Simulation summary

crystal  symmetry  system  experimental value  method  remark  result
NiAg2Cu3(100) surface  C2/m, no. 12  15.9 Å thick film  -  DFT (r2SCAN)  doubtful: it includes the strain energy of another functional's geometry  surface energy 1.3 J m⁻²
AlCu  R-3m, no. 166  neutral Cu-on-Al antisite defect, calculated in a cell of 32 atoms  -  DFT (PBE)  doubtful  DOS near EF (about ±0.4 eV) 0.329 states/eV per atom
Fe2TeO6  P42/mnm  -  ordered moment = 4.2 μB (tetragonal, for Fe, neutron diffraction)  DFT (PBEsol)  -  DOS near EF (about ±0.4 eV) 0.481 states/eV per atom; spin polarisation in the vicinity of the Fermi level -50.49 %; largest local spin magnetic moment μ_spin 1.165 Bohr magnetons
ordered Hg0.5Zn0.5S(10-10) surface  P6_3mc, no. 186  10.2 Å thick film  -  hybrid DFT (HSE06)  -  ionization potential 6.0 eV
FeNiB  Amm2, no. 38  Ni-site Cu (site 2 of 3), 1 out of 8  -  DFT (PBE)  -  substitutional energy 0.6 eV
Pt3PdGeSi3  Pm  neutral Pt vacancy (next to 1 Ge, 2 Pd, 2 Pt and 5 Si), 32-atom cell, from the pure elements  -  DFT (r2SCAN)  -  defect formation energy 2.3 eV
Zn3GeO4(11-20) surface  R3m, no. 160  5.1 Å thick film  -  PBEsol+D3(BJ)  -  calculated band gap 1.5 eV
ramsdellite MnO2(001) surface  Pnma, no. 62  9.2 Å thick film  -  DFT (PBE)  not the ground state  ionization potential 6.5 eV
LaN3O6  R3m, no. 160  La-site Ba, 1 out of 5  -  DFT (PBEsol)  doubtful  substitutional energy 2.4 eV
Zr2CS MAX phase  P6_3/mmc, no. 194  -  -  DFT (PBEsol)  -  DOS near EF (about ±0.4 eV) 0.224 states/eV per atom
Nb2Mo3  C2/m, no. 12  -  -  optB88-vdW  -  DOS near EF (about ±0.2 eV) 0.568 states/eV per atom
TiCoBi(110) surface  F-43m, no. 216  8.4 Å thick film  -  DFT (PBEsol)  -  CBM depth below vacuum 4.0 eV
Mg2CdZnO4  P4/mmm, no. 123  Mg-site Na, 1 out of 8  -  DFT (PBE)  -  substitutional energy 2.3 eV
ordered Si0.5Ge0.25Sn0.25(11-20) surface  R3m, no. 160  slab thickness 6.2 Å, H-passivated  -  hybrid DFT (HSE06)  -  ionization potential 5.1 eV
CdHgS2  R3m  (11-20) surface, 4.2 Å film  -  DFT (PBEsol)  -  calculated minimum direct band gap 1.560 eV
RuO2(110) surface  I4_1/amd, no. 141  6.7 Å thick film  -  MACE-MPA-0 (machine-learned potential)  -  surface energy 1.3 J m⁻²